First-principles data

LiReOs4Ir2 (P-6m2) by r2SCAN meta-GGA → mean atomic volume 14 Å^3/atom
2H-SnS$_2$ (#164) by r2SCAN+rVV10 → enthalpy of formation -0.5 eV per atom [measured: formation enthalpy -153.6 kJ/mol (hexagonal, 298.15 K)]
PbThI$_6$ (#163) by r2SCAN+rVV10 → enthalpy of formation -1.1 eV per atom
Li$_2$TlO(OH) (#38) by r2SCAN, averaged at 300 K → mean hole effective mass m$_h$* 0.95 m0
CaLaRu$_4$Be$_4$ (#123) by r2SCAN+rVV10 → maximum local moment m$_{max}$ 0.36 μ_B, magnetization 0.00 T, absolute DOS spin polarization at E$_F$ 0.0 %, energy of the lowest non-ferromagnetic order relative to the ferromagnetic state 0.0 meV per magnetic atom
Ba$_2$MgF$_6$ (#139) by HSE06 hybrid DFT → calculated smallest direct band-gap energy E$_g$,dir 9.02 eV
CsNbN$_2$ (#122) by r2SCAN+rVV10 → enthalpy of formation -1.1 eV per atom
CeNiBe (#189) by DFT (PBE) → net magnetic moment μ 0.0 μB/atom
Ga(NH2)Te (Cmc21) by HSE06+D3 → enthalpy of formation -0.4 eV per atom
cubic SrF$_2$ by HSE06 hybrid DFT → high-frequency relative permittivity 2.09, min. optical phonon freq. 206 cm^-1, highest vibrational frequency 382 cm^-1 [measured: electronic permittivity 2.07 (fluorite)]
LiBeSi (P4/nmm) by PET-MAD, harmonic (on a structure that the potential relaxed and DFT didn't) → lowest Γ-point optical phonon frequency from a machine-learned potential (negative if imaginary) 215 cm^-1, ω$_{max}$(Γ) (MLIP, no LO-TO splitting) 484 cm^-1, lowest vibrational wavenumber among modes that double the unit cell (machine-learned force field, negative when imaginary) 32 cm^-1, largest imaginary phonon frequency from a machine-learning potential (given as negative, 0 if none) -97 cm^-1, MLIP maximum phonon frequency 516 cm^-1
InGaSe$_3$ (#9) by GW (G₀W₀@r2SCAN) → calculated VBM–CBM gap 2.1 eV
36H-SiC (P3m1) by HSE06 hybrid DFT → calculated smallest direct band-gap energy E$_g$,dir 3.93 eV [measured: SiC (cubic, F-43m): smallest direct gap 6.0 eV (300 K)]
ScAg2 (I4/mmm) by r2SCAN meta-GGA → net magnetic moment μ 0.0 μB/atom
ordered Cs$_{0.5}$Rb$_{0.5}$WO$_3$F (#1) by r2SCAN meta-GGA → net magnetic moment μ 0.0 μB/atom
NbSb$_2$S$_2$ (#187) by vdW-DF-cx → density ρ 5.81 g/cm^3, formation energy ΔE$_{cp}$ relative to the most competing phases 75 meV per atom, density of states at the Fermi level 0.63 per eV per atom
BiSn2Te2 (I4/mmm) by r2SCAN meta-GGA → density ρ 7.13 g/cm^3, formation energy ΔE$_{cp}$ relative to the most competing phases 39 meV per atom, cohesive energy (E$_{coh}$) 2.84 eV per atom, density of states at the Fermi level 0.05 per eV per atom
RbAcO$_2$ (#166) by HSE06 hybrid DFT → enthalpy of formation -2.6 eV per atom
Ag$_2$Pb$_2$Te$_3$ (#62) by a learned potential, harmonic, on a structure that the potential relaxed and DFT didn't → lowest Γ-point optical phonon frequency from a machine-learned potential (negative if imaginary) -24 cm^-1, ω$_{max}$(Γ) (MLIP, no LO-TO splitting) 163 cm^-1, lowest vibrational wavenumber among modes that double the unit cell (machine-learned force field, negative when imaginary) -25 cm^-1, largest imaginary phonon frequency from a machine-learning potential (given as negative, 0 if none) -25 cm^-1, MLIP maximum phonon frequency 164 cm^-1
Ba$_7$TiSn$_6$O$_{21}$ (#148) by HSE06 hybrid DFT → calculated VBM–CBM gap 3.4 eV
antiperovskite Fe$_3$SnN by r2SCAN meta-GGA → mean atomic volume 12 Å^3/atom
WS4 (C2) by r2SCAN+D4 → net magnetic moment μ 0.0 μB/atom
rock-salt YSe (Fm-3m) by a learned potential, harmonic, on a structure that the potential relaxed and DFT didn't → lowest Γ-point optical phonon frequency from a machine-learned potential (negative if imaginary) 221 cm^-1, ω$_{max}$(Γ) (MLIP, no LO-TO splitting) 221 cm^-1, lowest vibrational wavenumber among modes that double the unit cell (machine-learned force field, negative when imaginary) 51 cm^-1, largest imaginary phonon frequency from a machine-learning potential (given as negative, 0 if none) 0 cm^-1, MLIP maximum phonon frequency 221 cm^-1, average phonon frequency from a machine-learning interatomic potential 144 cm^-1
rhabdophane-type LaPO$_4$ by r2SCAN meta-GGA → density ρ 3.97 g/cm^3, formation energy ΔE$_{cp}$ relative to the most competing phases 36 meV per atom, cohesive energy (E$_{coh}$) 6.38 eV per atom [measured: LaPO4 (monazite, P21/c): density 5.08 g/cm³ (calculated from cell)]